Simulation summary

- C in Fd-3m, N migration by the vacancy mechanism, path: the lowest for long-range travel, on C's site, paired with a vacancy of C, charge -1: PBEsol (remark: a change of spin could lower the barrier) E_mig 6.22 eV